First-principles data

r²SCAN with spin–orbit coupling gives diniobium carbide (P3̄m1) (remark: The undoped crystal's own electrons and holes change the coefficient by 10 μV/K or more up to 10²¹ per cm³ at 300 K, up to 10²¹ at 600 K and up to 10²¹ at 900 K, and the second set's often at heavier doping and lower temperature too. Those values, of which some even have their sign reversed, hang on the overlap, and on giving electrons and holes the same relaxation time. r2SCAN can close a real gap. HSE06 gives these bands no gap) an undoped Seebeck coefficient α at 300 K (scattering rate ∝ DOS) of -17 μV/K, an undoped Seebeck coefficient α at 600 K (scattering rate ∝ DOS) of -37 μV/K and an undoped Seebeck coefficient α at 900 K (scattering rate ∝ DOS) of -46 μV/K. HSE06 with spin–orbit coupling predicts that Sb₃AsTe₆ (P2₁/m) has an undoped Seebeck coefficient α at 300 K (scattering rate ∝ DOS) of -459 μV/K, an undoped Seebeck coefficient α at 600 K (scattering rate ∝ DOS) of -245 μV/K and an undoped Seebeck coefficient α at 900 K (scattering rate ∝ DOS) of -170 μV/K.